formula; space group; case; theory; remark; ΔE_f [eV/atom]
ordered Hf0.5Ti0.5TaSe4; P-1; -; MACE-MPA-0 (machine-learned potential); doubtful: it includes the strain energy of another functional's geometry; -1.01
Hf6Ga2N; P-3m1; -; DFT (PBEsol); -; -0.65
HfSnPtSe6; R3; -; optB88-vdW; doubtful: it includes the strain energy of another functional's geometry; -0.64
ordered Zn0.125Cd0.875S0.25Se0.5Te0.25; Imm2; -; DFT (PBEsol); -; -0.50
Sb4SiSe8; F-43m; -; HSE06 hybrid DFT; -; -0.29
Ca3Ga4Al2; C2/m; -; PBEsol+D3(BJ); doubtful: it includes the strain energy of another functional's geometry; -0.46
ordered Hf0.5Zr0.5STe; P2/m; atomically thin sheet, 1-layer slab; optB88-vdW; doubtful: it includes the strain energy of another functional's geometry; -1.26
Ga2B5N6P; R3m; -; PET-OMAD-S (machine-learned potential); -; -0.59
Ga2Se5; C2/m; -; r2SCAN+D3(BJ); -; -0.46
Ca2HfIr3; P6_3/mmc; -; PET-OMat-S (machine-learned potential); -; -0.63
Ti2GaSnGe2; P1; -; DFT (PBEsol); -; -0.43
Sn4Se3S2; Cm; -; MS-B86bl; doubtful: it includes the strain energy of another functional's geometry; -0.28
Ag5PdAl; P1; -; r2SCAN-L; doubtful: it includes the strain energy of another functional's geometry; -0.09
BaLa3; P4/mmm; -; r2SCAN meta-GGA; -; 0.08
Zr4Cu4Si3GeAs4; I-42m; -; SOGGA; -; -0.72
Ba2GaSn6; Fm-3m; -; DFT (PBEsol); -; -0.42
Ti3Fe2Ru4Si3; Imm2; -; r2SCAN+rVV10; -; -0.81
Ru2GeSn; P4/mmm; -; rVV10; doubtful: it includes the strain energy of another functional's geometry; -0.01
AgHg2InSe2S2; Fmm2; -; rVV10; doubtful: it includes the strain energy of another functional's geometry; -0.28
VCo2Ga3; P4/mmm; -; PET-OMat-S (machine-learned potential); -; -0.22
Ru2PtAl3; Cmmm; -; DFT (PBEsol); -; -0.86
TaGeTe4; Cmc2_1; atomically thin sheet, 1-layer slab; rVV10; -; -0.03
LuScTaNbO8; P2; -; DFT-LDA; doubtful: it includes the strain energy of another functional's geometry; -3.52
Ca3Y3P3Te2S; Cm; -; r2SCAN meta-GGA; -; -1.87